Computed values

crystal	case	theory	remark	result
amorphous InGaZnO_x (In/Ga/Zn molar ratio 3/1/1)	O atom (bonded to 3 In and 1 Zn at 2.01 to 2.18 Å), defect-free, quenched sample 6	r2SCAN	such values missed their lab check; a learned potential made the glass	C_Q(¹⁷O) -1.88 MHz; electric field gradient asymmetry parameter 0.29
amorphous InGaZnO_x (In/Ga/Zn molar ratio 2/3/1)	O atom (bonded to 2 In and 1 Ga; 3.42 Å from the defect) at interstitial H (charge -1; as a hydroxyl; nearest metals Ga at 2.4 Å, Ga at 2.8 Å, Zn at 2.8 Å, In at 2.9 Å and In at 3.1 Å)	r2SCAN	such values missed their lab check; a learned potential made the glass; it may ionize in a larger cell; metals trap two of the electrons, and in HSE06 such forms are almost never as stable as charge +1; includes a lasting rearrangement of the glass	C_Q(¹⁷O) 4.94 MHz; electric field gradient asymmetry parameter 0.77
amorphous In-Ga oxide (In:Ga = 2:1)	O atom (of a hydroxyl; neighbours In at 2.18 Å (which has 4 O), In at 2.23 Å (6 O), In at 2.32 Å (7 O); H at 0.980 Å; 0.98 Å from the defect) at interstitial H (charge -1; as a hydroxyl; nearest metals In at 2.6 Å, In at 2.8 Å, In at 2.8 Å, In at 2.8 Å and Ga at 2.8 Å)	r2SCAN	such values missed their lab check; a learned potential made the glass; metals trap two of the electrons, and in HSE06 such forms are almost never as stable as charge +1; includes a lasting rearrangement of the glass	C_Q(¹⁷O) -5.81 MHz; electric field gradient asymmetry parameter 0.61
amorphous InGaO_x (In/Ga = 3/1)	O atom (neighbours Ga at 1.91 Å (which has 4 O), Ga at 2.03 Å (5 O), In at 2.31 Å (6 O), In at 2.34 Å (5 O); 2.53 Å from the defect) at an O vacancy holding one H (charge +1; as H on metal; the missing O was bonded to 3 In and 1 Ga; nearest metals In at 2.0 Å, In at 2.1 Å, Ga at 2.1 Å, In at 2.7 Å and Ga at 3.7 Å)	HSE06 on r2SCAN geometries	such values missed their lab check; a learned potential made the glass	C_Q(¹⁷O) 2.44 MHz; electric field gradient asymmetry parameter 0.55
amorphous In-Ga-Zn oxide (In:Ga:Zn = 3:2:1)	O atom (bonded to 1 In and 2 Ga; 2.93 Å from the defect) at an O vacancy holding one H (charge +1; as H on metal; the missing O was bonded to 1 In, 1 Ga and 1 Zn; nearest metals Ga at 1.7 Å, In at 2.0 Å, Zn at 3.2 Å, Ga at 3.2 Å and In at 3.7 Å)	HSE06 on r2SCAN geometries	such values missed their lab check; a learned potential made the glass; includes a lasting rearrangement of the glass	C_Q(¹⁷O) 5.79 MHz
amorphous In-Ga oxide (In:Ga = 1:2)	O atom (bonded to 3 In and 1 Ga at 1.88 to 2.51 Å), defect-free, quenched sample 3	r2SCAN	such values missed their lab check; a learned potential made the glass; the sign means little, as η is near 1	C_Q(¹⁷O) -1.91 MHz; electric field gradient asymmetry parameter 0.96
amorphous InGaO_x (In/Ga = 1/5)	O atom (bonded to 1 In and 2 Ga; 3.15 Å from the defect) at an O vacancy (charge +2; the missing O was bonded to 1 In and 2 Ga; nearest metals Ga at 2.1 Å, In at 2.3 Å, Ga at 3.1 Å, Ga at 3.5 Å and In at 3.6 Å)	LAK on r2SCAN geometries	such values missed their lab check; a learned potential made the glass; the sign means little, as η is near 1	C_Q(¹⁷O) -5.20 MHz
amorphous In-Ga-Zn oxide (In:Ga:Zn = 1:4:1)	O atom (bonded to 2 In and 2 Ga; to 1 In and 2 Ga without the defect; 3.20 Å from the defect) at interstitial H (charge +1; as a hydroxyl; nearest metals Zn at 2.4 Å, In at 2.7 Å, In at 2.8 Å, Zn at 2.9 Å and Ga at 3.2 Å)	r2SCAN	such values missed their lab check; a learned potential made the glass	C_Q(¹⁷O) 2.55 MHz; electric field gradient asymmetry parameter 0.73
non-crystalline In2O3	O atom (bonded to 4 In; 3.26 Å from the defect) at an O vacancy holding one H (charge +1; as H on metal; the missing O was bonded to 4 In; nearest metals In at 2.3 Å, In at 2.4 Å, In at 2.5 Å, In at 2.6 Å and In at 3.5 Å)	r2SCAN	such values missed their lab check; a learned potential made the glass	C_Q(¹⁷O) -0.65 MHz; electric field gradient asymmetry parameter 0.46
amorphous InZnO_x (In/Zn = 1/2)	O atom (bonded to 3 In; 3.58 Å from the defect) at an O vacancy holding one H (charge -1; as H on metal; the missing O was bonded to 2 In and 2 Zn; nearest metals Zn at 1.9 Å, In at 2.1 Å, Zn at 2.4 Å, In at 2.5 Å and Zn at 2.9 Å)	r2SCAN	such values missed their lab check; a learned potential made the glass; it may ionize in a larger cell; metals trap two of the electrons, and in HSE06 such forms are almost never as stable as charge +1; includes a lasting rearrangement of the glass	C_Q(¹⁷O) 5.15 MHz; electric field gradient asymmetry parameter 0.22
amorphous GaZnO_x (Ga/Zn = 1/2)	O atom (bonded to 2 Ga and 1 Zn; 3.25 Å from the defect) at an O vacancy holding one H (charge +1; as H on metal; the missing O was bonded to 1 Ga and 3 Zn; nearest metals Ga at 1.8 Å, Zn at 2.3 Å, Zn at 2.4 Å, Zn at 2.5 Å and Zn at 3.6 Å)	r2SCAN	such values missed their lab check; a learned potential made the glass; the sign means little, as η is near 1	C_Q(¹⁷O) 4.29 MHz; electric field gradient asymmetry parameter 0.91
amorphous InGaZnO_x (In/Ga/Zn molar ratio 2/1/3)	O atom (bonded to 1 In, 1 Ga and 2 Zn; 3.12 Å from the defect) at interstitial H (charge -1; as a hydroxyl; nearest metals Zn at 2.4 Å, Ga at 2.4 Å, In at 2.6 Å, In at 2.8 Å and Zn at 3.0 Å)	r2SCAN	such values missed their lab check; a learned potential made the glass; metals trap two of the electrons, and in HSE06 such forms are almost never as stable as charge +1	C_Q(¹⁷O) 3.52 MHz; electric field gradient asymmetry parameter 0.71
amorphous InGaZnO_x (In/Ga/Zn molar ratio 1/1/2)	O atom (bonded to 2 In and 1 Ga; 3.13 Å from the defect) at an O vacancy with one H 2.4 Å away (charge -1; as H on metal; the missing O was bonded to 1 In, 1 Ga and 2 Zn; the metals nearest to the vacant site are Zn at 1.5 Å, Zn at 1.6 Å, In at 2.0 Å, Ga at 3.0 Å and Ga at 3.6 Å)	LAK on r2SCAN geometries	such values missed their lab check; a learned potential made the glass; it may ionize in a larger cell; metals trap two of the electrons, and in HSE06 such forms are almost never as stable as charge +1; includes a lasting rearrangement of the glass	C_Q(¹⁷O) 4.48 MHz
amorphous InZnO_x (In/Zn = 1/3)	O atom (bonded to 4 Zn; 2.97 Å from the defect) at an O vacancy (charge 0; the missing O was bonded to 4 Zn; nearest metals Zn at 1.2 Å, Zn at 1.5 Å, Zn at 2.6 Å, Zn at 3.0 Å and Zn at 3.0 Å)	r2SCAN	such values missed their lab check; a learned potential made the glass; it may ionize in a larger cell; includes a lasting rearrangement of the glass	C_Q(¹⁷O) -2.37 MHz; electric field gradient asymmetry parameter 0.22
amorphous InZnO_x (In/Zn = 2/1)	O atom (bonded to 4 In; 3.15 Å from the defect) at an O vacancy (charge 0; the missing O was bonded to 3 In; nearest metals In at 1.7 Å, In at 2.1 Å, In at 3.4 Å, In at 3.6 Å and In at 3.8 Å)	LAK on r2SCAN geometries	such values missed their lab check; a learned potential made the glass; it may ionize in a larger cell	C_Q(¹⁷O) 2.99 MHz
amorphous GaZnO_x (Ga/Zn = 1/1)	O atom (bonded to 1 Ga and 2 Zn; 2.74 Å from the defect) at an O vacancy (charge 0; the missing O was bonded to 1 Ga and 2 Zn; nearest metals Ga at 1.5 Å, Zn at 1.6 Å, Zn at 1.8 Å, Zn at 2.9 Å and Zn at 3.8 Å)	LAK on r2SCAN geometries	such values missed their lab check; a learned potential made the glass	C_Q(¹⁷O) 4.60 MHz
amorphous In-Ga-Zn oxide (In:Ga:Zn = 1:3:6)	O atom (bonded to 1 Ga and 3 Zn at 1.94 to 2.22 Å), defect-free, quenched sample 5	r2SCAN	such values missed their lab check; a learned potential made the glass	C_Q(¹⁷O) 3.21 MHz; electric field gradient asymmetry parameter 0.63
amorphous InGaZnO_x (In/Ga/Zn molar ratio 1/2/1)	O atom (bonded to 1 In, 1 Ga and 1 Zn; 3.24 Å from the defect) at an O vacancy (charge 0; the missing O was bonded to 1 In and 2 Ga; nearest metals Ga at 1.6 Å, In at 1.9 Å, Ga at 2.4 Å, Zn at 2.8 Å and In at 3.6 Å)	LAK on r2SCAN geometries	such values missed their lab check; a learned potential made the glass	C_Q(¹⁷O) 6.01 MHz
amorphous GaZnO_x (Ga/Zn = 2/1)	O atom (bonded to 2 Ga and 1 Zn; 3.36 Å from the defect) (the lower in coupling of 2 such) at an O vacancy with two H 3.4 and 5.8 Å away (charge +2; as one H on metal and a hydroxyl; the missing O was bonded to 2 Ga and 1 Zn; the metals nearest to the vacant site are Ga at 1.7 Å, Ga at 2.0 Å, Zn at 2.2 Å, Ga at 3.3 Å and Zn at 3.4 Å)	r2SCAN	such values missed their lab check; a learned potential made the glass; includes a lasting rearrangement of the glass	C_Q(¹⁷O) 4.48 MHz; electric field gradient asymmetry parameter 0.08
amorphous GaZnO_x (Ga/Zn = 1/5)	O atom (bonded to 1 Ga and 3 Zn; 3.78 Å from the defect) at an O vacancy holding one H (charge -1; as H on metal; the missing O was bonded to 1 Ga and 3 Zn; nearest metals Zn at 1.6 Å, Zn at 2.2 Å, Zn at 2.2 Å, Ga at 2.3 Å and Zn at 3.3 Å)	r2SCAN	such values missed their lab check; a learned potential made the glass; it may ionize in a larger cell; metals trap two of the electrons, and in HSE06 such forms are almost never as stable as charge +1	C_Q(¹⁷O) 1.95 MHz; electric field gradient asymmetry parameter 0.39
amorphous InZnO_x (In/Zn = 5/1)	O atom (bonded to 2 In and 2 Zn; to 3 In and 1 Zn without the defect; 3.65 Å from the defect) at interstitial H (charge -1; as a hydroxyl; nearest metals In at 2.6 Å, In at 2.7 Å, In at 2.7 Å, In at 3.0 Å and In at 3.1 Å)	LAK on r2SCAN geometries	such values missed their lab check; a learned potential made the glass; it may ionize in a larger cell; metals trap two of the electrons, and in HSE06 such forms are almost never as stable as charge +1; includes a lasting rearrangement of the glass	C_Q(¹⁷O) 1.88 MHz
amorphous GaZnO_x (Ga/Zn = 5/1)	O atom (bonded to 2 Ga and 1 Zn at 1.80 to 2.10 Å), defect-free, quenched sample 7	HSE06 on r2SCAN geometries	such values missed their lab check; a learned potential made the glass	C_Q(¹⁷O) 5.37 MHz
amorphous InGaO_x (In/Ga = 1/1)	O atom (bonded to 1 In and 2 Ga; 3.20 Å from the defect) at an O vacancy (charge +2; the missing O was bonded to 2 In and 1 Ga; nearest metals In at 2.3 Å, In at 2.4 Å, Ga at 3.3 Å, In at 3.4 Å and In at 3.6 Å)	LAK on r2SCAN geometries	such values missed their lab check; a learned potential made the glass	C_Q(¹⁷O) 3.97 MHz
amorphous InGaZnO_x (In/Ga/Zn molar ratio 10/1/1)	O atom (neighbours In at 2.04 Å (which has 5 O), In at 2.11 Å (5 O), In at 2.14 Å (5 O); 2.62 Å from the defect) at an O vacancy (charge +2; the missing O was bonded to 4 In; nearest metals In at 2.1 Å, In at 2.4 Å, In at 2.4 Å, In at 2.7 Å and In at 3.6 Å)	HSE06 on r2SCAN geometries	such values missed their lab check; a learned potential made the glass	C_Q(¹⁷O) 4.56 MHz; electric field gradient asymmetry parameter 0.82
amorphous InGaZnO_x (In/Ga/Zn molar ratio 2/1/2)	O atom (bonded to 2 Ga and 2 Zn; 3.31 Å from the defect) at an O vacancy holding two H (charge +2; as one H on metal and a hydroxyl; the missing O was bonded to 2 In and 1 Zn; nearest metals In at 1.8 Å, Zn at 2.5 Å, Zn at 2.7 Å, In at 2.8 Å and Zn at 3.2 Å)	LAK on r2SCAN geometries	such values missed their lab check; a learned potential made the glass; the structure isn't a minimum in HSE06; includes a lasting rearrangement of the glass	C_Q(¹⁷O) 1.84 MHz
amorphous In-Ga-Zn oxide (In:Ga:Zn = 5:1:6)	O atom (bonded to 2 In and 2 Zn; 2.83 Å from the defect) at interstitial H (charge -1; as H on metal; nearest metals Zn at 1.7 Å, Zn at 1.8 Å, Zn at 2.9 Å, Zn at 2.9 Å and In at 3.1 Å)	HSE06 on r2SCAN geometries	such values missed their lab check; a learned potential made the glass; usually not the lowest form at this charge	C_Q(¹⁷O) -3.91 MHz
amorphous InGaZnO_x (In/Ga/Zn molar ratio 1/3/2)	O atom (bonded to 2 Ga and 2 Zn; 2.98 Å from the defect) at an O vacancy holding one H (charge -1; as H on metal; the missing O was bonded to 2 Ga and 1 Zn; nearest metals Ga at 1.5 Å, Ga at 1.6 Å, Zn at 2.0 Å, Ga at 3.5 Å and Zn at 3.5 Å)	r2SCAN	such values missed their lab check; a learned potential made the glass; metals trap two of the electrons, and in HSE06 such forms are almost never as stable as charge +1	C_Q(¹⁷O) -3.12 MHz; electric field gradient asymmetry parameter 0.68
amorphous InZnO_x (In/Zn = 1/1)	O atom (bonded to 2 In and 2 Zn; 3.63 Å from the defect) at an O vacancy (charge 0; the missing O was bonded to 3 In and 1 Zn; nearest metals Zn at 1.6 Å, In at 2.0 Å, In at 2.0 Å, In at 2.9 Å and In at 3.1 Å)	HSE06 on r2SCAN geometries	such values missed their lab check; a learned potential made the glass	C_Q(¹⁷O) 2.06 MHz
non-crystalline InGaZnO4	O atom (bonded to 1 In and 2 Ga; 2.90 Å from the defect) at an O vacancy holding two H (charge 0; as one H on metal and a hydroxyl; the missing O was bonded to 3 In; nearest metals In at 2.0 Å, In at 2.2 Å, In at 2.3 Å, Zn at 3.0 Å and In at 3.2 Å)	r2SCAN	such values missed their lab check; a learned potential made the glass; includes a lasting rearrangement of the glass	C_Q(¹⁷O) 5.34 MHz; electric field gradient asymmetry parameter 0.12
amorphous In-Zn oxide (In:Zn = 1:5)	O atom (bonded to 1 In and 3 Zn at 1.84 to 2.16 Å), defect-free, quenched sample 3	HSE06 on r2SCAN geometries	such values missed their lab check; a learned potential made the glass	C_Q(¹⁷O) 1.37 MHz